{"formula": "Sc2Te2S", "sg": "R-3m", "xc": "vdW-DF2", "lowest optical phonon at the zone centre (negative if imaginary) [cm⁻¹]": 45.01}
{"formula": "Hg4SSeTe2", "sg": "R3m, #160", "xc": "Stillinger-Weber (force field)", "lowest optical phonon at the zone centre (negative if imaginary) [cm⁻¹]": 28.39}
{"formula": "ZrRh3B", "sg": "Pm-3m, #221", "xc": "MACE-MPA-0 (machine-learned potential)", "lowest optical phonon at the zone centre (negative if imaginary) [cm⁻¹]": 119.8}
{"formula": "CaCo2SiSb", "sg": "I4mm, #107", "case": "+2.4% biaxial (001) strain at constant perpendicular cell length", "xc": "r2SCAN meta-GGA", "lowest optical phonon at the zone centre (negative if imaginary) [cm⁻¹]": 142.1}